DFT results

## low-density amorphous InGaZnO4 (4.75 g/cm³), O atom (bonded to 1 In, 1 Ga and 2 Zn; 3.04 Å from the defect) at an O vacancy holding two H (charge +2; as one H on metal and a hydroxyl; the missing O was bonded to 2 In and 1 Ga; nearest metals Ga at 1.7 Å, In at 2.0 Å, In at 2.3 Å, In at 3.6 Å and Zn at 4.6 Å)
r2SCAN meta-GGA results
remark: such values missed their lab check; a learned potential made the glass
¹⁷O quadrupole coupling constant (C_Q): -2.99 MHz
electric field gradient asymmetry parameter: 0.89